Calculated properties

| Compound | Functional | Remark | Result |
|---|---|---|---|
| pseudomorphic Ag overlayer on Au(100) | r2SCAN+rVV10 | this method missed its lab check on wetting | energy per atom to add monolayer 1 from the unstrained bulk metal (negative if it wets) -0.10 eV; energy per atom to add monolayer 2 from the unstrained bulk metal -0.04 eV; energy per atom to add monolayer 3 from the unstrained bulk metal 0.01 eV; change in surface energy from the first monolayer, against the bulk metal -0.18 J/m²; binding energy per atom of the first monolayer against free atoms (positive if bound) 3.27 eV; energy per atom to bury the first monolayer under the substrate's top layer -0.13 eV |
| pseudomorphic Pt overlayer on W(100) | rev-vdW-DF2 | the same calculation in r2SCAN+rVV10 missed its lab check on wetting | energy per atom to add monolayer 1 from the unstrained bulk metal (negative if it wets) -1.31 eV; energy per atom to add monolayer 2 from the unstrained bulk metal -0.11 eV; energy per atom to add monolayer 3 from the unstrained bulk metal 0.35 eV; change in surface energy from the first monolayer, against the bulk metal -2.08 J/m²; energy per atom to bury the first monolayer under the substrate's top layer 1.93 eV |
| pseudomorphic W overlayer on Os(0001) | DFT (PBEsol) | the same calculation in r2SCAN+rVV10 missed its lab check on wetting | energy per atom to add monolayer 1 from the unstrained bulk metal (negative if it wets) 0.19 eV; energy per atom to add monolayer 2 from the unstrained bulk metal 0.36 eV; energy per atom to add monolayer 3 from the unstrained bulk metal 0.46 eV; change in surface energy from the first monolayer, against the bulk metal 0.47 J/m²; binding energy per atom of the first monolayer against free atoms (positive if bound) 8.95 eV; energy per atom to bury the first monolayer under the substrate's top layer -0.20 eV |
| pseudomorphic Au overlayer on Ta(110) | RPBE | the same calculation in r2SCAN+rVV10 missed its lab check on wetting | energy per atom to add monolayer 1 from the unstrained bulk metal (negative if it wets) -0.85 eV; energy per atom to add monolayer 2 from the unstrained bulk metal -0.17 eV; energy per atom to add monolayer 3 from the unstrained bulk metal 0.07 eV; change in surface energy from the first monolayer, against the bulk metal -1.73 J/m²; binding energy per atom of the first monolayer against free atoms (positive if bound) 3.31 eV; energy per atom to bury the first monolayer under the substrate's top layer 1.19 eV |
| pseudomorphic Ir film on the bare TiN(100) surface | rev-vdW-DF2 | the same calculation in r2SCAN+rVV10 missed its lab check on wetting | energy per atom to add monolayer 1 from the unstrained bulk metal (negative if it wets) 1.56 eV; energy per atom to add monolayer 2 from the unstrained bulk metal 0.36 eV; energy per atom to add monolayer 3 from the unstrained bulk metal 0.22 eV; change in surface energy from the first monolayer, against the bulk metal 2.80 J/m²; binding energy per atom of the first monolayer against free atoms (positive if bound) 6.15 eV |
| pseudomorphic Co on Cu(110) | DFT (PBEsol) | the same calculation in r2SCAN+rVV10 missed its lab check on wetting | energy per atom to add monolayer 1 from the unstrained bulk metal (negative if it wets) 0.98 eV; energy per atom to add monolayer 2 from the unstrained bulk metal -0.15 eV; energy per atom to add monolayer 3 from the unstrained bulk metal 0.03 eV; change in surface energy from the first monolayer, against the bulk metal 1.76 J/m²; binding energy per atom of the first monolayer against free atoms (positive if bound) 4.83 eV; energy per atom to bury the first monolayer under the substrate's top layer -0.38 eV |
| pseudomorphic Al overlayer on Zn(0001) | r2SCAN+rVV10 | this method missed its lab check on wetting | energy per atom to add monolayer 1 from the unstrained bulk metal (negative if it wets) 0.33 eV; energy per atom to add monolayer 2 from the unstrained bulk metal 0.18 eV; energy per atom to add monolayer 3 from the unstrained bulk metal 0.17 eV; change in surface energy from the first monolayer, against the bulk metal 0.90 J/m²; binding energy per atom of the first monolayer against free atoms (positive if bound) 3.41 eV; energy per atom to bury the first monolayer under the substrate's top layer -0.04 eV |
| pseudomorphic Zn overlayer on Fe(100) | DFT (PBEsol) | the same calculation in r2SCAN+rVV10 missed its lab check on wetting | energy per atom to add monolayer 1 from the unstrained bulk metal (negative if it wets) -0.89 eV; energy per atom to add monolayer 2 from the unstrained bulk metal 0.05 eV; energy per atom to add monolayer 3 from the unstrained bulk metal 0.08 eV; change in surface energy from the first monolayer, against the bulk metal -1.84 J/m²; binding energy per atom of the first monolayer against free atoms (positive if bound) 2.47 eV |
| pseudomorphic Mo on Au(100) | r2SCAN+rVV10 | this method missed its lab check on wetting | energy per atom to add monolayer 1 from the unstrained bulk metal (negative if it wets) 1.86 eV; energy per atom to add monolayer 2 from the unstrained bulk metal -0.13 eV; energy per atom to add monolayer 3 from the unstrained bulk metal 0.60 eV; change in surface energy from the first monolayer, against the bulk metal 3.55 J/m²; binding energy per atom of the first monolayer against free atoms (positive if bound) 4.12 eV; energy per atom to bury the first monolayer under the substrate's top layer -1.17 eV |
| pseudomorphic Au overlayer on Pd(110) | rev-vdW-DF2 | the same calculation in r2SCAN+rVV10 missed its lab check on wetting | energy per atom to add monolayer 1 from the unstrained bulk metal (negative if it wets) -0.49 eV; energy per atom to add monolayer 2 from the unstrained bulk metal -0.06 eV; energy per atom to add monolayer 3 from the unstrained bulk metal -0.03 eV; change in surface energy from the first monolayer, against the bulk metal -0.72 J/m²; binding energy per atom of the first monolayer against free atoms (positive if bound) 3.86 eV; energy per atom to bury the first monolayer under the substrate's top layer 0.27 eV |
| pseudomorphic Mg overlayer on Mo(100) | r2SCAN+rVV10 | this method missed its lab check on wetting; the slab's magnetism may be an artefact | energy per atom to add monolayer 1 from the unstrained bulk metal (negative if it wets) -1.24 eV; energy per atom to add monolayer 2 from the unstrained bulk metal 0.01 eV; energy per atom to add monolayer 3 from the unstrained bulk metal 0.04 eV; change in surface energy from the first monolayer, against the bulk metal -2.01 J/m²; binding energy per atom of the first monolayer against free atoms (positive if bound) 3.05 eV; energy per atom to bury the first monolayer under the substrate's top layer 2.97 eV |
| pseudomorphic Pb on Zr(0001) | rev-vdW-DF2 | the same calculation in r2SCAN+rVV10 missed its lab check on wetting | energy per atom to add monolayer 1 from the unstrained bulk metal (negative if it wets) -0.71 eV; energy per atom to add monolayer 2 from the unstrained bulk metal 0.27 eV; change in surface energy from the first monolayer, against the bulk metal -1.28 J/m²; energy per atom to bury the first monolayer under the substrate's top layer 0.74 eV |
| pseudomorphic Os on Pt(110) | r2SCAN+rVV10 | this method missed its lab check on wetting; the slab's magnetism may be an artefact | energy per atom to add monolayer 1 from the unstrained bulk metal (negative if it wets) 1.24 eV; change in surface energy from the first monolayer, against the bulk metal 1.83 J/m²; binding energy per atom of the first monolayer against free atoms (positive if bound) 7.32 eV; energy per atom to bury the first monolayer under the substrate's top layer -0.66 eV |
| pseudomorphic Ti on Ag(100) | r2SCAN+rVV10 | this method missed its lab check on wetting | energy per atom to add monolayer 1 from the unstrained bulk metal (negative if it wets) 0.68 eV; energy per atom to add monolayer 2 from the unstrained bulk metal -0.49 eV; energy per atom to add monolayer 3 from the unstrained bulk metal 0.18 eV; change in surface energy from the first monolayer, against the bulk metal 1.31 J/m²; binding energy per atom of the first monolayer against free atoms (positive if bound) 4.20 eV; energy per atom to bury the first monolayer under the substrate's top layer -0.58 eV |
| pseudomorphic W on Fe(100) | RPBE | the same calculation in r2SCAN+rVV10 missed its lab check on wetting | energy per atom to add monolayer 1 from the unstrained bulk metal (negative if it wets) 0.83 eV; energy per atom to add monolayer 2 from the unstrained bulk metal 0.40 eV; energy per atom to add monolayer 3 from the unstrained bulk metal 0.47 eV; change in surface energy from the first monolayer, against the bulk metal 1.62 J/m²; binding energy per atom of the first monolayer against free atoms (positive if bound) 6.83 eV; energy per atom to bury the first monolayer under the substrate's top layer -0.33 eV |
| pseudomorphic Rh overlayer on Ag(100) | DFT (PBEsol) | the same calculation in r2SCAN+rVV10 missed its lab check on wetting | energy per atom to add monolayer 1 from the unstrained bulk metal (negative if it wets) 1.43 eV; energy per atom to add monolayer 2 from the unstrained bulk metal -0.15 eV; energy per atom to add monolayer 3 from the unstrained bulk metal 0.15 eV; change in surface energy from the first monolayer, against the bulk metal 2.80 J/m²; binding energy per atom of the first monolayer against free atoms (positive if bound) 5.24 eV; energy per atom to bury the first monolayer under the substrate's top layer -0.65 eV |